Task: estimate the r2SCAN meta-GGA result for ordered NaBr0.5Cl0.5O3 in P2_1.
Answer: mean electron mass 8.00 m_e

Q: What does r2SCAN+rVV10 give for Ba2SiTe2S2 in P2_1/m?
A: The elastic constant (C46) is -1.5 GPa.

Task: estimate the r2SCAN meta-GGA result for Hf2NiGe in P21/m.
Answer: elastic constant (C11) 296 GPa, elastic constant (C12) 97.8 GPa, elastic constant (C13) 88.3 GPa, elastic constant (C22) 228 GPa, elastic constant (C23) 140 GPa and elastic constant (C33) 208 GPa

Q: What does r2SCAN+rVV10 give for BaB2S4 in R-3?
A: The distance to the next valence band is 0.02 eV.